Calculated properties

According to r2SCAN+rVV10, a surface Cu atom (bonded to 8 Cu, and to O of the adsorbate; 0.1 Å above the adsorbate-free surface's top heavy atom; one of 3 alike) beside reacted MoO2Cl2 (split into ClMoO2 (on Cu) and Cl (on Cu)) on bare (100)-oriented copper surface (surface coverage 0.99 nm⁻²) (remark: other products may be lower) has a d_min(Cu–Cu) of 2.47 Å, a max. Cu-Cu bond distance of 2.59 Å and a Cu–O bond length to the adsorbate of 2.06 Å.